First-principles data

Q: What does r²SCAN give for ZrGa (I4₁/amd)?
A: The D_calc is 6.96 g/cc, the energy relative to competing phases is -53 meV per atom, the cohesive energy is 4.99 eV atom⁻¹ and the DOS at EF is 0.47 per eV per atom.

Task: estimate the GGA-PBEsol result for Sc3Ni4Si4 (Immm).
Answer: D_calc 5.25 g/cc and DOS at EF 0.49 per eV per atom

Task: estimate the r²SCAN result for Be₂VN₃ (Cmc2₁).
Answer: D_calc 3.55 g/cc and cohesive energy 5.53 eV atom⁻¹

Q: What does r2SCAN+U give for Fr₂NiPdF₆ (P4/mmm)?
A: The D_calc is 7.42 g/cc and the energy relative to competing phases is 55 meV per atom.

Task: estimate the r2SCAN+rVV10 result for Fr₂TeAt₆ (Fm3̄m).
Answer: D_calc 7.05 g/cc

Task: estimate the r²SCAN result for Li₂ZnS₂ (P3m1).
Answer: D_calc 2.88 g/cc, energy relative to competing phases 42 meV per atom and cohesive energy 3.36 eV atom⁻¹

Q: What does GGA-PBE give for CuVO3 (Im-3)?
A: The D_calc is 5.61 g/cc, the energy relative to competing phases is 137 meV per atom, the cohesive energy is 5.26 eV atom⁻¹ and the DOS at EF is 0.36 per eV per atom.

Q: What does r²SCAN give for Mn₂Th₃N₆ (I4/mmm)?
A: The D_calc is 10.21 g/cc, the cohesive energy is 6.30 eV atom⁻¹ and the DOS at EF is 0.026 per eV per atom.